compound & space group & method & length of lattice vector a [Å] & c-axis lattice parameter [Å] \\
\hline
AgTiZn6 & P4/mmm & r2SCAN & 4.074 & 7.085 \\